{"compound": "monoclinic HfO2", "space_group": "P21/c, no. 14", "system": "interstitial N, net magnetization 0 μB (q = +1), 1 μB (q = 0), metastable geometry for q = 0", "method": "DFT-r2SCAN", "remark": "such values missed their lab check", "Franck–Condon shift dFC in charge state +1, from the geometry of charge state 0 [eV]": 1.53}